Compound, System, Functional, Remark, Result
second transition state in the aqueous cleavage of the Si-O bond of Si(OH)2-O in the ring Si(OH)2O(SiH2O)4 (a cluster model of SiO2) by HF, "3 further explicit waters, etchant at 1 mol/L, associative path; at this point: Si-O breaks and H transfer", B3LYP-D4/C-PCM, -, internuclear distance of the scissile Si–O bond to the leaving group 1.904 Å; magnitude of the unstable-mode frequency 544 cm^-1
the second transition state in the aqueous cleavage of the Si-O bond of Si(OH)F2-OH by HF with H3O⁺, "3 further explicit waters, etchant at 1 mol/L, its parts already together, associative path; at this point: H transfer", B3LYP-D4/C-PCM, -, internuclear distance of the scissile Si–O bond to the leaving group 1.688 Å; magnitude of the unstable-mode frequency 333 cm^-1
first intermediate in the aqueous cleavage of the Si-O bond of SiF3-OSiH3 (a cluster model of SiO2) by water (helped by H2SO4), "3 further explicit waters, etchant at 1 mol/L, its parts already together, associative path; at this point: adduct", B3LYP-D4/C-PCM, -, internuclear distance of the scissile Si–O bond to the leaving group 1.650 Å
aqueous SiF3-OB(OH)3⁻, before any attack on the bond shown by the dash, B3LYP-D4/C-PCM, continuum solvation is poor at so high a charge, internuclear distance of the scissile Si–O bond to the leaving group 1.568 Å
the product complex of the gas-phase reaction H2O + Si(OCH3)(OSiH3)3 → CH3OH + Si(OH)(OSiH3)3, singlet; second reactant: a molecular model of a methoxy group; surface modeled: silica, ωB97X-D3(BJ), -, Si–O separation for the bond created by the reaction 1.65 Å; Si–O Mayer BO (bond made in the reaction) 1.24
fourth intermediate in the aqueous cleavage of the Si-O bond of Si(OSiH3)3-OH (a cluster model of SiO2) by HF with HCl, "3 further explicit waters, etchant at 1 mol/L, its parts already together, associative path; at this point: adduct", B3LYP-D4/C-PCM, -, internuclear distance of the scissile Si–O bond to the leaving group 2.044 Å; new-bond length d(Si–F) 1.679 Å; new bond–leaving group bond angle 179 deg
second transition state in the aqueous cleavage of the Si-O bond of Si(OH)2F-OSi(OH)3 (a cluster model of SiO2) by acetic acid, "3 further explicit waters, etchant at 1 mol/L, associative path; at this point: H transfer", B3LYP-D4/C-PCM, -, internuclear distance of the scissile Si–O bond to the leaving group 1.824 Å; magnitude of the unstable-mode frequency 571 cm^-1
first transition state in the aqueous cleavage of the Si-O bond of Si(OSiH3)2(SiH3)-OSiH3 (a cluster model of silicon's native oxide) by OH⁻, "3 further explicit waters, etchant at 1 mol/L, associative path; at this point: Si-O forms", B3LYP-D4/C-PCM, -, internuclear distance of the scissile Si–O bond to the leaving group 1.640 Å; magnitude of the unstable-mode frequency 68 cm^-1; length of the forming Si–O bond 2.548 Å; angle between the incoming and leaving groups at the reaction center 81 deg